Computed values

When TaW$_{2}$HfC$_{4}$ (C2/m) (keeping the TiW$_{2}$TaC$_{4}$ lattice) is calculated with PBEsol, the DOS within ~0.2 eV of E$_{F}$ is 0.251 states/eV per atom.
We ran optPBE-vdW on PtPd$_{3}$CoCu$_{5}$ (Pmm2) and found that its DOS within ~0.2 eV of E$_{F}$ is 0.819 states/eV per atom, its spin polarization P close to the Fermi level is -40.78 % and its maximum local spin moment is 1.739 μB.
We ran r2SCAN on InSc$_{2}$S (R$\bar{3}$m) (+3% axial strain along [1$\bar{1}$00] at fixed cross-section) and found that its DOS within ~0.2 eV of E$_{F}$ is 0.491 states/eV per atom, its Fermi-surface average of v$_{F}$ is 3.991 10⁵ m/s, its strain energy per atom is 7.596 meV per atom and its applied uniaxial stress (σ > 0 for tension) is 3.737 GPa.
We ran OFR2 on BiScS$_{2}$ (C2/c) and found that its DOS within ~0.2 eV of E$_{F}$ is 0.128 states/eV per atom.
When α-diplatinum silicide (uniaxial strain ∥ [110]: +2%) is calculated with PBEsol, the DOS within ~0.2 eV of E$_{F}$ is 0.320 states/eV per atom, the Fermi-surface average of v$_{F}$ is 8.393 10⁵ m/s, the strain energy per atom is 6.200 meV per atom and the applied uniaxial stress (σ > 0 for tension) is 5.966 GPa.
When PtTaS$_{4}$ (P2/m) is calculated with r2SCAN, the DOS within ~0.2 eV of E$_{F}$ is 0.532 states/eV per atom.
When Ni$_{2}$CeP$_{2}$ (I4/mmm) ((100) plane strained biaxially by +1.6%) is calculated with r2SCAN (remark: doubtful: the average over energy may be far from the value at the Fermi level itself, and can even change the other way), the DOS within ~0.2 eV of E$_{F}$ is 0.996 states/eV per atom.
We ran PBEsol on AuPd$_{2}$Pt (P4/mmm) (+3% (001) biaxial strain, out-of-plane dimension fixed) and found that its DOS within ~0.2 eV of E$_{F}$ is 1.607 states/eV per atom, its Fermi-surface average of v$_{F}$ is 2.471 10⁵ m/s, its strain energy per atom is 34.89 meV per atom and its average in-plane stress (tensile positive) is 11.22 GPa.